First-principles data

- BaCu2Ga (P63/mmc): r2SCAN meta-GGA resistivity times mean free path along worst axis 55.9 ×10⁻¹⁶ Ω m²
- Y2ScZrN4 (P2/m, no. 10): r2SCAN meta-GGA electrons per atom (filled shells, Y 4d) 1.6, band centre from the Fermi level (filled shells, Y 4d) -3.82 eV, electrons per atom (filled shells, Sc 3d) 1.4, band centre from the Fermi level (filled shells, Sc 3d) -3.69 eV, electrons per atom (filled shells, Zr 4d) 2.2, band centre from the Fermi level (filled shells, Zr 4d) -4.16 eV